DFT results

crystal	symmetry	system	functional	remark	result
C	Fd-3m	Zn on C's site, charge -2, no free-carrier scattering	HSE06 (partly with r2SCAN force constants) + T-matrix and Boltzmann transport	the same calculation in r2SCAN missed its lab check on dopants that give free carriers; rough, as it's largely extrapolated to long waves; from a small supercell, whose images affect the defect strongly	κ<sub>lat</sub>(300 K) at a defect concentration of 1×10²¹ cm⁻³ 191 W/m-K
β-trisilicon tetranitride	-	bismuth replacing silicon (Bi<sub>Si</sub>), overall spin moment 0 μB when the defect charge is -1, 1 μB when it is -2	HSE06	it has rearranged away from the named sites; such barriers missed their lab check, and real ones can be far lower	classical barrier for electron capture at charge state -1 (configuration-coordinate diagram) 0.00 eV; Marcus barrier for electron capture in charge state -1 0.00 eV
a-SiO<sub>2</sub> (4.1 OH/nm²)	-	reaction O-H* + MoOCl4 → O-MoOCl3* + HCl at a full inhibitor layer of butylphosphonic acid (bound by BuPO3H2 + OH* → PC4H10O3* + H2O; 3.4 per nm²), 1.45 nm² supercell	optB88-vdW//r2SCAN+rVV10	not checked against measurements; from a constrained structure, not a true saddle; one patch of a glass that a learned potential made; the slab has a lower form; the true top may be higher	transition-state energy referenced to the reactants at infinite separation 2.08 eV; reaction barrier from the adsorbed state 3.09 eV; inhibitor-induced shift in transition-state energy (inhibited minus uninhibited surface, each at its best site) 2.49 eV
CH<sub>3</sub>CHCH<sub>3</sub>* → CH<sub>3</sub>CCH<sub>3</sub>* + H* on the Si-terminated NiSi<sub>2</sub>(111) surface	-	-	harmonic transition-state theory on RPBE//rev-vdW-DF2	-	200 °C forward rate constant, log10(k/s⁻¹) -6.5; 300 °C forward rate constant, log10(k/s⁻¹) -3.1; 400 °C forward rate constant, log10(k/s⁻¹) -0.7; lg(k<sub>rev</sub>/s⁻¹) at 300 °C, site-normalised, unit coverages 7.2
phosphorus at the symmetric [1-10] tilt boundary Σ3 (112) of fcc rhodium	-	interstitial solute, areal density 2.83 nm⁻²	LAK + Landauer transport	the same calculation in r2SCAN missed its lab check on pure metals' clean boundaries; may not be converged	solute-induced increase in specific grain boundary resistance -0.002 fΩ m²; area-normalized resistance 0.346 fΩ m²; mean reflection coefficient for electrons 44.6 %; Landauer conductance per unit area 1.290 ×10¹⁵ S/m²
decomposition of adsorbed cyclo[C(CCH)CHCHCHCH] to adsorbed cyclo[C(C)CHCHCHCH] and adsorbed CH on Mo(110)	-	-	rev-vdW-DF2	-	C···C distance in the TS, breaking bond 2.07 Å; magnitude of the imaginary vibrational wavenumber at the saddle point, slab kept rigid 405 cm-1; Q<sub>ads</sub>^TS (Bader, net) -2.21 e; ZPE correction to the forward barrier -0.08 eV
dimer-reconstructed Si(100)-(2×1) surface with each dimer atom capped by one Br	-	etch step (*Si)2(*SiBr)SiBr + H(g) → Si-H-Si, with the radical bridging the two atoms whose bond has parted (H• breaking the Si-Si dimer bond), 1.18 nm² surface cell	r2SCAN+rVV10	not checked against measurements; the product isn't quite the equation's	reaction energy ΔE = E(product) − E(separated reactants), most favorable site found -1.24 eV
gas-phase reaction SiCl(CH3)3 + C6H5OH → Si(CH3)3(OC6H5) + HCl	-	second reactant: a molecular model of a phenolic hydroxyl; surface modeled: an oxidised carbon mask, or a resist	PW6B95-D3(BJ)//ωB97X-D3(BJ)	not checked against measurements	Δ<sub>r</sub>H(298 K) 8.4 kJ/mol
a-Ga<sub>2</sub>O<sub>3</sub>	-	O atom (bonded to 3 Ga at 1.83 to 2.05 Å), pristine structure from quench run 1	r2SCAN	such values missed their lab check; a learned potential made the glass	¹⁷O quadrupole coupling constant (C_Q) -5.18 MHz; EFG asymmetry parameter η 0.88
amorphous In-Ga-Zn oxide (In:Ga:Zn = 10:1:1)	-	O atom (bonded to 2 In and 1 Ga at 1.87 to 2.21 Å), defect-free, quenched sample 4	r2SCAN	such values missed their lab check; a learned potential made the glass	¹⁷O quadrupole coupling constant (C_Q) 5.99 MHz; EFG asymmetry parameter η 0.61
gaseous Mo(C4H6)⁻	-	sextet, anion of: (butadiene)molybdenum	ωB97M-V//ωB97X-D3(BJ)	a ground state's spin is unsure	electronic energy difference E(quartet) − E(sextet) 0.02 eV
tetragonal polymorph of HfO<sub>2</sub> (P42/nmc) with 3.12% of its cation sites taken by Ba and 6.25% by Nb	-	stress-free, Hf<sub>29</sub>Nb<sub>2</sub>BaO<sub>64</sub> SQS supercell, one configuration	HSE06	not checked against measurements; the tetragonal cell is distorted, and is tetragonal only on average	smallest of the three pseudocubic lattice parameters 5.098 Å; intermediate pseudocubic lattice parameter 5.102 Å; max(a<sub>pc</sub>, b<sub>pc</sub>, c<sub>pc</sub>) 5.185 Å